Calculated properties

Q: What does r²SCAN+rVV10 on r²SCAN geometries give for an excess Mg atom in non-crystalline Al₂O₃ (charge state q = +2, electron chemical potential at midgap, average over the cells' most stable sites) (remark: not checked against measurements; a learned potential made the glass)?
A: The solution energy with respect to elemental bulk Mg is -2.22 eV and the solution energy referenced to the isolated Mg atom is -4.03 eV.

Task: estimate the RPBE on r²SCAN geometries result for diffusion of interstitial Co in tungsten mononitride [Pm3̄m].
Answer: magnetic moment of Co at the transition state 0.44 μ_B

Q: What does LAK on r²SCAN geometries give for an In atom (bonded to 5 O; 3.43 Å from the defect) at an O vacancy (charge 0; the missing O was bonded to 1 In and 2 Zn; nearest metals In at 1.8 Å, Zn at 1.8 Å, Zn at 2.2 Å, Zn at 2.8 Å and In at 3.4 Å) in amorphous indium gallium zinc oxide with an atomic ratio of In:Ga:Zn = 1:1:2 (remark: such values missed their lab check, which had only other elements; a learned potential made the glass)?
A: The C_Q(¹¹⁵In) is 331 MHz.

Q: What does ωB97M-V give for the gas-phase reaction Sc(acac)3 → Sc(CH3C(O)CHC(CH2)O)(acac) + Hacac (Hacac: acetylacetone (enol), acac: acetylacetonate)?
A: The TS imaginary mode frequency (absolute value) is 721 cm-1, the stretched C-H bond length in the TS geometry (bond breaking) is 1.611 Å, the stretched Sc-O bond length in the TS geometry (bond breaking) is 2.31 Å and the O-H separation at the saddle point for the nascent bond is 1.125 Å.